At the r2SCAN+D4 level, HfSiTe (P4/nmm) shows a ρ of 8.24 g/cm³, an E_compound − E_competing phases of -18 meV atom⁻¹ and a DOS at E_F of 0.21 per eV per atom. Experimentally, it has a density of 8.47 g/cm³ (calculated from lattice parameters).
At the r2SCAN level, ZrNiSi (Pnma, no. 62) shows an E_form of -0.94 eV/atom.